Simulation summary

At the r2SCAN + spin-orbit coupling level, hole transport in LaPdP in P6₃/mmc, #194 (remark: The undoped crystal's own electrons and holes change the coefficient by 10 μV/K or more up to 10²⁰ per cm³ at 300 K, up to 10²¹ at 600 K and up to 10²¹ at 900 K, and the second set's often at heavier doping and lower temperature too. Those values, of which some even have their sign reversed, hang on the overlap, and on giving electrons and holes the same relaxation time. r2SCAN can close a real gap. HSE06 gives these bands no gap) shows a thermopower S with 1e+18 carriers/cm³ at 900 K of -6 μV K⁻¹ and a thermopower S with 1e+19 carriers/cm³ at 900 K of -6 μV K⁻¹.

According to r2SCAN + spin-orbit coupling, pyrolusite (MnO₂) has an orbital moment μL of Mn for spins parallel to the c axis of -0.014 μB and an orbital moment μL of Mn for spins parallel to the a axis of -0.014 μB.

According to r2SCAN with HSE06 band edges, Mo on the Hf site (MoHf) in monoclinic HfMo₂O₈ in C2/c, #15 (in the growth that favours it most) (remark: further charges may be stable) has a charge-state +2 formation energy (EF at the VB maximum) of -3.60 eV, a charge-state +1 formation energy (EF at the VB maximum) of -1.17 eV and a charge-state 0 formation energy (EF at the VB maximum) of 1.87 eV.

According to r2SCAN + spin-orbit coupling, TlMnVS₃ in Cmcm, #63 has a mL(Mn) with the spin axis along [−0.24 1 0.02] of 0.009 μB, a mL(Mn) with the spin axis along [1 0.02 −0.22] of 0.009 μB and a mL(V) with the spin axis along [1 0.02 −0.22] of -0.028 μB.

At the r2SCAN with HSE06 band edges level, La at the Ba position (LaBa) in double perovskite Ba₂InTaO₆ (in the growth that favours it most) (remark: further charges may be stable) shows a formation energy with the Fermi level at midgap of 0.25 eV.

At the r2SCAN+rVV10 level, GaAs (111)B/AlP (111)A, fit 3 (remark: not checked against measurements) shows a conduction band offset ΔEc (positive if lower in AlP) of 0.12 eV.

According to r2SCAN, a neutral Sn vacancy (VSn) in perovskite BaSnO₃ (Sn-rich) has a formation energy of the unrelaxed defect of 12.47 eV and a change in total magnetic moment of 2 μB.

At the r2SCAN level, SrAuZn₂Sn in I4mm, #107 shows a magnitude of the Au quadrupole coupling constant of 50.0 MHz and a highest nuclear quadrupole resonance frequency of gold of 25.0 MHz.